Simulation summary

Within PBEsol on rescaled r2SCAN geometries (VASP), the arsenic vacancy at a coherent twin boundary with (111) as the twin plane in boron arsenide (F$\bar{4}$3m, no. 216) (rotation-type twin, total supercell charge +1) (remark: not checked against measurements; uncertain by about 0.005 eV from the potential step across the fault) is found to have a dopant segregation energy at the site closest to the fault plane, taken from the side of the polar fault with the lower dopant energy, negative values meaning segregation is favored of 0.091 eV and a minimum segregation energy over sites near the planar fault, for the side of the polar fault on which the defect has the lower energy, negative if bound to the fault of 0.006 eV. Within PBEsol on r2SCAN geometries, Hf on Ta's site at the top of the slip by 1/2[1-11] on (110) in Ta (Im-3m) (remark: not checked against measurements) is found to have a segregation energy at the site closest to the fault plane (negative = bound) of -0.217 eV. Oxygen interstitial at the I$_1$ intrinsic stacking fault on the (0001) plane in ruthenium (P6$_3$/mmc, no. 194) was studied in PBEsol on r2SCAN geometries (remark: not checked against measurements), where its segregation energy at the lowest-energy site in the fault (negative = bound) equals -0.792 eV. Fe substituting for Cu at the (111) coherent twin boundary in copper (Fm$\bar{3}$m, no. 225) was studied in r2SCAN meta-GGA (remark: not checked against measurements; an electronic state is unsure), where its segregation energy at the site closest to the fault plane (negative = bound) equals 0.036 eV and its E$_{seg}$ at the most stable site near the fault, negative for binding equals 0.001 eV.